Simulation summary

We ran r2SCAN+D3(BJ)-ATM on Si3GeN4O2 in P1 and found that its mean electronic relative permittivity is 3.520 and its long-wavelength refractive index (mean over directions) is 1.876.
When RbCsAuBi in Ama2 is calculated with PBEsol (remark: doubtful), the mean electronic relative permittivity is 8.435 and the long-wavelength refractive index (mean over directions) is 2.904.
When Ba3SrTe2Br4 in Pm is calculated with HSE06+D3(BJ), the computed band gap is 3.4 eV.
When Li6ZrSn in Amm2 (on the lattice of Mg6ZrSn) is calculated with HISS, the computed band gap is 0.0 eV.
When SrAgLiGe2 in I-4m2 (on the lattice of SrAgCuGe2) is calculated with PBEsol, the density of states within about 0.2 eV of the Fermi level is 0.338 states/eV per atom.
When Hf2VS2Se4 in P3m1 is calculated with r2SCAN+D3(BJ), the energy of formation is -1.4 eV/atom.
When TiIrCoAl in F-43m (at 16 GPa) is calculated with MS-PBEl, the net moment is 0.2 μB/atom.
When cubic strontium nickelate is calculated with PET-OMat-S (machine-learned potential), the volume is 12 Å³/atom.